HISS gives N on O's site with added H near the interface of amorphous SiO2 on amorphous InGaZnO4 (model 2) (1.5 Å into the amorphous InGaZnO4 from interface 1) (remark: one site in one model; the passivant doesn't stay bonded at the defect; a nearby site is lower; a lower state of another sort isn't counted; includes a wider rearrangement of the stack; an unsure charge correction; its depth differs with its charge; the same calculation in HSE06 missed its lab check) a (+6/+5) charge transition level above the a-InGaZnO4 VBM of 1.79 eV and a (+6/0) charge transition level above the a-InGaZnO4 VBM of 2.05 eV.

TASK gives O_i near the a-Al2O3/a-InGaZnO4 interface (5.0 Å into the amorphous Al2O3 from interface 2, bonded to 1 O at charge +2, bonded to 3 Al at charge -2) (remark: one site in one model; a metastable level in HSE06; not converged with the cell's size; its depth differs with its charge; the same calculation in HSE06 missed its lab check) a (0/-1) charge transition level above the a-InGaZnO4 VBM of 1.02 eV and a (-1/-2) charge transition level above the a-InGaZnO4 VBM of 1.00 eV.

HSE06 predicts that carbon on the oxygen site near the interface of a-HfO2 on a-InGaZnO4 (6.7 Å into the amorphous InGaZnO4 from interface 1) (remark: one site in one model; one charge is only metastable; the glass itself may hold the carrier; includes a wider rearrangement of the stack; an unsure charge correction; this method missed its lab check) has a (+6/+2) charge transition level above the a-InGaZnO4 VBM of 3.06 eV.